Calculated properties

Ca3Al3SbSi2O14 (P321, no. 150), sodium at an interstitial site (Na_i) by r²SCAN, against HSE06's band edges → donor level below the CBM 1.26 eV, trap depth of the deepest defect level, relative to the nearest band edge 1.26 eV
KIn2Bi3 (100) (P-42_1m, no. 113) by r²SCAN+rVV10 → specific surface energy 0.4 J/m^2
AgInSnSe4 (100) (I-4, no. 82) by HSE06, as a correction to r²SCAN+rVV10 (remark: about 0.5 eV less on a face of like energy) → IP (HSE06) 6.91 eV, EA (HSE06) 5.32 eV
Al35ZrN36 (P3m1) by DFT-HSE06 → calculated bandgap 1.2 eV
tetragonal lead titanate (P4mm, no. 99) by DFT-PBEsol → shear modulus of elasticity 41 GPa, Young's modulus 104 GPa; vs measured: Young's modulus 81 GPa (298 K)
Bi3IrO7 (Cmcm, no. 63) by DFT-r2SCAN (remark: the magnetic order is undecided) → net magnetization 0.1 μ_B/atom
TiTa3B4 (Pmm2, no. 25) by DFT-r2SCAN → shear modulus of elasticity 222 GPa, Young's modulus 526 GPa
Hf2Ta2C3 (C2/m, no. 12) by DFT-r2SCAN → ΔE_F* (r2SCAN) -2.862 eV